Simulation summary

Formula; Symmetry; Case; Functional; Remark; Result
cubic Si; Fd-3m, #227; Au interstitial at the 90° Shockley partial dislocation, Burgers vector 1/6⟨112⟩, line along ⟨110⟩, glide plane (111), core structure: glide set, with the single-period reconstruction, one defect per 15.4 Å of line; r2SCAN; -; "d_NN(Au), bulk, q = +1 2.45 Å; Löwdin charge of Au in the bulk, charge state +1 0.77 e"
polar orthorhombic (Pca21) ZrO2 with Al on 12.5% of the cation sites and compensating vacancies on 3.12% of the O sites, with the dopants clustered on neighbouring sites; -; stress-free, Zr28Al4O62 cell; PBEsol; not checked against measurements; ε_∞ (mean) 5.25
rutile TiO2; -; Co substitutional on Ti, charge 0, spin 1/2, about C1 symmetry, nucleus: O with 1 Co at 1.91 Å and 2 Ti at 1.93 to 2.00 Å, 1.91 Å from the atom with the most spin; r²SCAN on HSE06 geometries; "a lower, rearranged state exists; in a test radical the isotropic part was over 25% off the all-electron value"; "a_iso(¹⁷O) -1.84 MHz; ¹⁷O anisotropic HFCC A_aniso (A∥ = A_iso + 2A_aniso) -8.34 MHz"
amorphous Ga-Zn mixed oxide with a molar Ga-to-Zn ratio of 1:1; -; O atom (bonded to 3 Ga at 1.84 to 2.01 Å), quenched, defect-free, sample ID 4; LAK on r²SCAN geometries; "such values missed their lab check; a learned potential made the glass"; ¹⁷O QCC (C_Q) 4.79 MHz
zero-bias MIM junction of FE Hf0.5Zr0.5O2(111) (Pca2_1) with Ru(0001) on both sides; -; 6 cation planes thick, ordered alloy, hcp Ru strained to fit the film, abrupt single-domain model, polarization counted from cubic fluorite, with V in place of all the outermost cations and 1/2 O added for each outermost cation at its top interface; PBEsol on r²SCAN+rVV10 geometries; "not checked against measurements; sensitive to spin; such voltages were far off in lab checks, mostly with the wrong sign"; built-in bias from the top-minus-bottom electron barrier difference at zero electric displacement 0.29 V
AlH(CH3)2 adsorbed on Al/Ru-terminated RuAl(110); -; -; rev-vdW-DF2; some starts fell apart, so it may be short-lived; "smallest bond length between Al of the adsorbate and Ru of the surface 2.47 Å; shortest bond from adsorbate Al to surface Al 2.75 Å; smallest bond length between C of the adsorbate and Ru of the surface 2.33 Å; smallest bond length between H of the adsorbate and Ru of the surface 1.68 Å; longest aluminum-carbon bond length in the adsorbate 2.18 Å; intra-adsorbate Al–H bond length 1.96 Å"
amorphous In-Zn mixed oxide with a molar In-to-Zn ratio of 1:1; -; "Zn atom (neighbours O at 1.95, 1.95 and 2.08 Å; H at 1.61 Å; nearest metal Zn at 2.72 Å; 1.61 Å from the defect) at interstitial H (charge -1; as H on metal; nearest metals Zn at 1.6 Å, Zn at 1.6 Å, In at 2.9 Å, In at 2.9 Å and In at 3.2 Å)"; LAK on r²SCAN geometries; "such values missed their lab check; a learned potential made the glass; usually not the lowest form at this charge; includes a lasting rearrangement of the glass; the sign means little, as η is near 1"; "C_Q (e²qQ/h) of ⁶⁷Zn 22.4 MHz; quadrupole asymmetry parameter η 0.93"
h-BN; P63/mmc, #194; vacancy-C pair (V_N–C_B), at the measured lattice, charge -1, spin 1/2, about C1 symmetry, nucleus: N with 3 B at 1.44 to 1.47 Å, 2.83 Å from the atom with the most spin; r²SCAN on HSE06 geometries; this charge is never the stable one; "e²Qq/h (¹⁴N) -0.73 MHz; net spin within the atom's Voronoi cell 0.030 electrons"
hexagonal La2O3; -; vacancy-Hf pair (V_La–Hf_La), charge -3, spin 1/2, about C1 symmetry, nucleus: O with 4 La at 2.32 to 2.45 Å, 4.65 Å from the atom with the most spin; r²SCAN on HSE06 geometries; "not fully relaxed; probably depends on the cell's size"; "eQV_zz/h at the ¹⁷O nucleus 0.95 MHz; net spin within the atom's Voronoi cell 0.072 electrons"
N vacancy near the interface of SiO2 deposited on the polar faces of Al0.25Ga0.75N; -; 3.9 Å into the Al0.25Ga0.75N from interface 1, the metal face, (0001), of Al0.25Ga0.75N against SiO2, at a site bonded to 2 Al + 2 Ga; HSE06; "one site in one model; a metastable level; includes a wider rearrangement of the stack; this method missed its lab check"; "vertical charge transition level above the Al0.25Ga0.75N VBM (charge +2 → +1) 1.61 eV; E_relax after vertical transition (+2 → +1) 1.05 eV; vertical charge transition level above the Al0.25Ga0.75N VBM (charge +1 → +2) -0.34 eV; E_relax after vertical transition (+1 → +2) 0.91 eV; ΔQ (+2/+1) 3.8 amu^½ Å"
theta-Al2O3; -; Si-Hf pair (Si_Al–Hf_Al), charge -1, spin 1/2, on the Al site with 4 O at a mean 1.77 Å and the Al site with 6 O at a mean 1.93 Å, about Cs symmetry, nucleus: Al with 6 O at 1.82 to 2.03 Å, 4.59 Å from the atom with the most spin; r²SCAN on HSE06 geometries; -; "aluminum-27 nuclear quadrupole coupling eQV_zz/h -5.55 MHz; net spin within the atom's Voronoi cell 0.009 electrons"
Mo(110)-(2×1)-O (θ = 1/2, 3-fold hollow sites); -; "C atom (bonded to 2 H, N and C; one of 4 alike) of intact adsorbed Hf(NEtMe)4, at a coverage of 0.55/nm²"; r²SCAN ΔSCF on r²SCAN+rVV10 geometries; "its lab check passed, but had no case like this; at best metastable, as a reacted form is lower"; C 1s BE (vs. E_F, one-point calibration to experiment) 284.84 eV